compound	system	method	remark	thermodynamic energy threshold E<sub>thr</sub> at 0 K [eV]
gas-phase dissociative electron attachment e⁻ + AlEtCl2 → AlEtCl + Cl⁻	-	B2GP-PLYP-D3(BJ)//ωB97X-D3(BJ)	not checked against measurements	1.53
gas-phase ion-pair formation e⁻ + Ru(Me-amd)(CO)2 → Ru(CO)2⁺ + Me-amd⁻ + e⁻	Me-amd: N,N'-dimethylacetamidinato	PBE0-D3(BJ)//ωB97X-D3(BJ)	not checked against measurements	9.83
gas-phase Mo(CO)⁺ production via e⁻ + Mo(C<sub>6</sub>H<sub>6</sub>)(CO) → Mo(CO)⁺ + C<sub>6</sub>H<sub>6</sub> + 2e⁻	-	B2GP-PLYP-D3(BJ)//ωB97X-D3(BJ)	not checked against measurements	9.48
the gas-phase dissociative ionization e⁻ + ZnEt(OEt) → ZnEt + OEt⁺ (rearranged) + 2 e⁻	-	PBE0-D3(BJ)//ωB97X-D3(BJ)	not checked against measurements	9.84
gas-phase dissociative electron attachment e⁻ + W(NtBu)2(NMe2)2 → W(NtBu)(NMe2)2 + NtBu⁻	-	PBE0-D3(BJ)//ωB97X-D3(BJ)	not checked against measurements	5.21
gas-phase ion-pair formation e⁻ + SiCl4(PMe3) → SiCl4⁻ + PMe3⁺ + e⁻	-	r2SCAN-D4//ωB97X-D3(BJ)	not checked against measurements	6.90
CF<sub>2</sub>CBr⁻ formation by electron attachment to gas-phase C<sub>2</sub>F<sub>3</sub>Br with loss of a neutral fluorine atom	parent molecule: bromotrifluoroethylene	CCSD(T)//ωB97X-D3(BJ)	not checked against measurements	2.38
gas-phase PF<sub>3</sub>⁺ formation via e⁻ + Co(PF<sub>3</sub>)<sub>2</sub> → Co(PF<sub>3</sub>) + PF<sub>3</sub>⁺ + 2e⁻	-	ωB97M-V//ωB97X-D3(BJ)	not checked against measurements; the double hybrid and the other functionals disagree; spin-contaminated	12.73
the gas-phase dissociative ionization e⁻ + NHBr → NBr + H⁺ + 2 e⁻	-	PBE0-D3(BJ)//ωB97X-D3(BJ)	not checked against measurements	16.98
gas-phase dissociative ionization e⁻ + SeMe(NHMe) → SeMe + NHMe⁺ (rearranged) + 2 e⁻	-	B2GP-PLYP-D3(BJ)//ωB97X-D3(BJ)	not checked against measurements	8.14
the gas-phase dissociative electron attachment e⁻ + GeMe2(OMe) → GeMe2 + OCH3⁻	-	PBE0-D3(BJ)//ωB97X-D3(BJ)	not checked against measurements; a structure keeps a stray imaginary mode	1.23
electron-impact ion-pair formation from gas-phase TiF<sub>3</sub>Cl giving TiF<sub>2</sub>Cl⁺ and F⁻	-	r2SCAN-D4//ωB97X-D3(BJ)	not checked against measurements	11.55
gas-phase dissociative electron attachment e⁻ + SbCl2(OMe) → SbCl(OMe)⁻ + Cl	-	CCSD(T)//ωB97X-D3(BJ)	not checked against measurements	2.02
NbOF + F⁺ + 2e⁻ channel in the electron ionization of gas-phase NbOF<sub>2</sub>	-	B2GP-PLYP-D3(BJ)//ωB97X-D3(BJ)	not checked against measurements	23.76
gas-phase dissociative ionization e⁻ + HfMeF → HfF⁺ + CH3 + 2 e⁻	-	ωB97M-V//ωB97X-D3(BJ)	not checked against measurements; the spin-orbit correction may lower a closed shell slightly too much; spin-contaminated	10.06
gas-phase dissociative electron attachment e⁻ + Ge(dmamp) → Ge⁻ + dmamp	dmamp: 1-dimethylamino-2-methyl-2-propoxo	r2SCAN-D4//ωB97X-D3(BJ)	not checked against measurements	2.64
reaction HOCH<sub>2</sub>CH<sub>2</sub>OH(g) + e⁻ → CH<sub>2</sub>CH<sub>2</sub>OH⁺(g, rearranged) + OH(g) + 2e⁻	parent molecule: ethylene glycol	ωB97M-V//ωB97X-D3(BJ)	-	10.33
gas-phase dissociative electron attachment e⁻ + Te(OH)(OiPr) → Te(OiPr) + OH⁻	-	PBE0-D3(BJ)//ωB97X-D3(BJ)	not checked against measurements	1.18
gas-phase dissociative electron attachment e⁻ + Fe(acac) → Fe⁻ + acac	acac: acetylacetonato	r2SCAN-D4//ωB97X-D3(BJ)	not checked against measurements; a ground state's spin is unsure	3.34
the gas-phase dissociative ionization e⁻ + FeO2 → FeO⁺ + O + 2 e⁻	-	CCSD(T)//ωB97X-D3(BJ)	not checked against measurements; some of this molecule's thresholds have a large triples correction; a ground state's spin is unsure	12.81
gas-phase NH<sub>2</sub>⁺ formation via e⁻ + Al(NH<sub>2</sub>)<sub>3</sub> → Al(NH<sub>2</sub>)<sub>2</sub> + NH<sub>2</sub>⁺ + 2e⁻	-	PBE0-D3(BJ)//ωB97X-D3(BJ)	not checked against measurements	15.47
dissociative electron attachment to gas-phase MoO<sub>3</sub> yielding O⁻ and MoO<sub>2</sub>	-	B2GP-PLYP-D3(BJ)//ωB97X-D3(BJ)	not checked against measurements	4.75
gas-phase dissociative electron attachment e⁻ + InMe2(GeH3) → InMe(GeH3) + CH3⁻	-	PBE0-D3(BJ)//ωB97X-D3(BJ)	not checked against measurements	2.63
dissociative electron attachment to gas-phase SiCl<sub>3</sub>I yielding I⁻ and SiCl<sub>3</sub>	-	r2SCAN-D4//ωB97X-D3(BJ)	not checked against measurements	-0.04
the gas-phase ion-pair formation e⁻ + GaCl2(OiPr) → GaCl(OiPr)⁺ + Cl⁻ + e⁻	-	r2SCAN-D4//ωB97X-D3(BJ)	not checked against measurements	8.09
GeH<sub>2</sub>F⁻ formation by electron attachment to gas-phase GeH<sub>2</sub>FCl with loss of a neutral chlorine atom	-	PBE0-D3(BJ)//ωB97X-D3(BJ)	not checked against measurements	2.18
gas-phase electron-impact dissociative ionization e + MoCl<sub>4</sub>Br → MoCl<sub>4</sub>⁺ + Br + 2e	-	B2GP-PLYP-D3(BJ)//ωB97X-D3(BJ)	not checked against measurements	10.11
the gas-phase dissociative electron attachment e⁻ + Htriaz → (CH3)2CHNNNH⁻ + iPr	parent molecule: 1,3-diisopropyltriazene	PBE0-D3(BJ)//ωB97X-D3(BJ)	not checked against measurements	1.35
gas-phase dissociative ionization e⁻ + La(iPrCp)3 → La(iPrCp)2 + iPrCp⁺ (rearranged) + 2 e⁻	-	B2GP-PLYP-D3(BJ)//ωB97X-D3(BJ)	not checked against measurements	11.57
gas-phase electron-impact dissociative ionization e + SnHCl<sub>3</sub> → SnHCl<sub>2</sub>⁺ + Cl + 2e	-	PBE0-D3(BJ)//ωB97X-D3(BJ)	not checked against measurements	11.92
gas-phase dissociative electron attachment e⁻ + SnMe2Br2 → SnMeBr2⁻ + CH3	-	PBE0-D3(BJ)//ωB97X-D3(BJ)	not checked against measurements	-0.32
the gas-phase dissociative electron attachment e⁻ + Hf(NEt2)2 → Hf(NEt2) + NEt2⁻	-	r2SCAN-D4//ωB97X-D3(BJ)	not checked against measurements	2.88